Computed values

| formula | system | method | remark | vibrational frequency in the harmonic approximation [cm^-1] |
|---|---|---|---|---|
| alpha-cristobalite SiO2 (101) surface carrying 4.9 × 10¹⁴ single silanols/cm² | band of the Mo-O stretch of O bonded to Mo (one mode per cell) at the reacting site before the step O-MoOCl3* + H2O → O-MoOCl2(OH)* + HCl (earlier: MoOCl4 binds at O-H and loses Cl as HCl), cell area 1.6 nm² | rev-vdW-DF2 | such values missed their lab check in r2SCAN+rVV10 | 1019 |